Simulation summary

TaRh₂Zn (I4/mmm, No. 139)
functional: LDA
remark: doubtful: it includes the strain energy of another functional's geometry
formation energy: -0.59 eV per atom

L1₁-ordered PtCu
functional: PET-OMAD-S (machine-learned potential)
volume: 13.4 Å³ per atom

LuInAl₂O₆ (P3̄m1, No. 164)
functional: HSE
formation energy: -2.86 eV per atom

SrCa₄Mg (P4/mmm, No. 123)
functional: GGA-PBEsol
formation energy: -0.02 eV per atom